## the reaction SiF4* → SiF3* + F* on Si-terminated tetragonal WSi2(112) precovered with 14.5 Si per nm², 1.24 nm² cell
rev-vdW-DF2 results
remark: this method missed its lab check on clean surfaces' barriers; the surface itself rearranges; an adsorbed state may be short-lived; the barrier may be far too high, as the path may not begin at the reactant's lowest pose; the search may have missed a lower arrangement of the layer; DFT didn't follow the whole path
reverse activation barrier from the separately adsorbed products: 1.71 eV

## the reaction Si3H8* → SiH3SiH2* + SiH3* on Co/Si-terminated CoSi(100) precovered with 0.6 iPr-dad per nm², 1.56 nm² cell, iPr-dad: 1,4-diisopropyl-1,4-diazabutadiene
rev-vdW-DF2 results
remark: this method missed its lab check on clean surfaces' barriers
reverse activation barrier from the separately adsorbed products: 1.03 eV
energy of the activated complex relative to the reactant in the gas phase: -3.14 eV

## the reaction CH3OH* → CH3* + OH* on Ir(111) precovered with 9.7 O per nm², 1.03 nm² cell
RPBE//rev-vdW-DF2 results
remark: the layer rearranges into a higher form than its reference, and a lower one may exist; the barrier may be too high, as the path starts above the reactants' lowest state; the search may have missed a lower arrangement of the layer
reverse activation barrier from the separately adsorbed products: 1.60 eV